DFT results

| compound | space group | system | theory | remark | result | lab value |
|---|---|---|---|---|---|---|
| intermetallic Ga2Al | P4/mmm, no. 123 | - | hybrid DFT (HSE06) | - | DOS near EF (about ±0.4 eV) 0.347 states/eV per atom | - |
| intermetallic Au8Sn | I4/mmm, no. 139 | - | DFT (r2SCAN) | - | compression modulus 135 GPa | - |
| Cd3Zn3Te4Se2 | Cm | - | DFT (r2SCAN) | - | ΔEf -0.6 eV per atom | - |
| ZrP (zirconium monophosphide) | R3m, no. 160 | neutral P vacancy (site 1 of 2), supercell size: 28 atoms, chemical potential limit: P-rich | DFT (LDA) | doubtful: it includes the strain energy of another functional's geometry | formation energy E_f 4.0 eV | - |
| intermetallic CaRhGa3 | I4mm, no. 107 | Al-for-Ga substitution (8-fold site), 1 in every 15 substituted | DFT-PBEsol | - | substitution energy -0.1 eV | - |
| CoPdZn6 | P4/mmm | neutral Co vacancy, 32-atom cell, from the pure elements | DFT (r2SCAN) | - | formation energy E_f -0.1 eV | - |
| intermetallic ZrAuGa(11-20) slab | P-6m2, no. 187 | 8.7 Å thick | r2SCAN+SOC | - | surface energy σ 1.8 J/m^2 | - |
| intermetallic FeCu8(001) slab | I4/mmm, no. 139 | 7.1 Å thick | DFT-PBEsol | not the ground state | surface energy σ 1.9 J/m^2 | - |
| Hf2Mo2C3 (hafnium molybdenum carbide) | C2/m, no. 12 | (001) surface, 15.6 Å thick | DFT (r2SCAN) | - | mean NN distance 2.113 Å; film thickness measured between the outermost atomic centers 13.91 Å; shortest interatomic distance d_min 1.934 Å | - |
| intermetallic HfPdCuIn(110) slab | F-43m, no. 216 | 13.6 Å thick | DFT (r2SCAN) | - | vacuum work function 4.3 eV | - |
| Mn6N (manganese nitride) | C2/m, no. 12 | - | DFT (r2SCAN) | - | DOS near EF (about ±0.4 eV) 1.105 states/eV per atom | - |
| intermetallic V4MoIr5(101) slab | P4/mmm, no. 123 | 8.1 Å thick | DFT (r2SCAN) | - | mean NN distance 2.503 Å; film thickness measured between the outermost atomic centers 7.270 Å; shortest interatomic distance d_min 2.321 Å | - |
| In5As2Sb3(11-20) slab | R-3m, no. 166 | 4.1 Å thick | DFT (r2SCAN) | doubtful: it includes the strain energy of another functional's geometry | surface energy σ 0.3 J/m^2 | - |
| intermetallic Hf3IrAu2Al3(10-10) slab | P-62m, no. 189 | 5.8 Å thick | DFT (r2SCAN) | - | DOS near EF (about ±0.2 eV) 0.694 states/eV per atom | - |
| Ca2Cu2Si (calcium copper silicide) | C2/c, no. 15 | - | PET-OMat-S (machine-learned potential) | - | ΔEf -0.3 eV per atom | - |
| intermetallic Mg3Y4Ir | P4/mmm, no. 123 | neutral Y-on-Ir antisite, supercell size: 32 atoms | r2SCAN+SOC | - | DOS near EF (about ±0.4 eV) 0.857 states/eV per atom | - |
| intermetallic Sr4MgIn3 | R-3m, no. 166 | - | DFT-PBEsol | - | single-crystal elastic constant C33 70.26 GPa; single-crystal elastic constant C44 16.00 GPa; Voigt-Reuss-Hill Poisson ratio ν_VRH 0.236; isotropic aggregate VP 3.424 km/s; transverse wave speed cT in a polycrystalline solid 2.014 km/s; Debye temperature ΘD from the average sound velocity 208.1 K | - |
| intermetallic Mn4FePtNi4(110) slab | P4mm, no. 99 | 8.2 Å thick | DFT-PBEsol | - | mean NN distance 2.430 Å; film thickness measured between the outermost atomic centers 6.540 Å; shortest interatomic distance d_min 2.356 Å | - |
| Sc2S3 (scandium(III) sulfide) | Fddd, no. 70 | Nb-for-Sc substitution (site 1 of 2), 1 in every 16 substituted | DD-RSH-CAM | doubtful | calculated largest Eg near the Fermi energy 1.097 eV | undoped Sc2S3 (Fddd): band gap 2.8 eV |
| PdSnSe4 (palladium tin selenide) | - | Cu-for-Pd substitution in a sheet, 1 in every 6 substituted | vdW-DF-C09 | doubtful | vacuum work function 5.7 eV | - |
| AlSe (aluminum monoselenide) | Cm, no. 8 | - | vdW-DF2 | - | volume per atom 27 Å3/atom | - |
| InAgSe2O8 | C2/m, no. 12 | neutral O vacancy (site 3 of 3), supercell size: 36 atoms | GW (G₀W₀@r2SCAN) | - | calculated largest Eg near the Fermi energy 3.887 eV; calculated highest occupied to lowest unoccupied eigenvalue gap 3.887 eV | - |
| HfPtSi2 | Pmn21 | - | PET-OMat-S (machine-learned potential) | - | polycrystalline shear modulus in the Voigt-Reuss-Hill approximation 49.89 GPa; polycrystalline Young's modulus (Hill) 135.4 GPa; Voigt-Reuss-Hill Poisson ratio ν_VRH 0.357; isotropic aggregate VP 4.444 km/s; transverse wave speed cT in a polycrystalline solid 2.093 km/s; Debye temperature ΘD from the average sound velocity 280.3 K | - |
| MnCoAl12 | Amm2 | - | optB88-vdW | - | DOS near EF (about ±0.4 eV) 0.344 states/eV per atom | - |